DFT results

a bilayer of boron phosphide on WSSe (S-W-Se from the bottom) in AbA Ab stacking, sites lettered from the bottom, anions in capitals, strained to a common lattice; r2SCAN+rVV10 (remark: not checked against measurements); E_rel vs. AbA Bc stacking: 46.94 meV per unit cell; vertical distance between the nearest atomic planes of adjacent layers: 3.815 Å; electrostatic potential jump from the vacuum below to the vacuum above: 765.5 mV